Calculated properties

Crystal	Symmetry	Case	Method	Result
Mo2ZrSiC4	P3m1	-	MS-PBEl	V/N 13 Å³/atom
C4H5BrN2O	P-1	at 3 GPa	LDA	hole effective mass mh* harmonically averaged over directions 2.392 m_e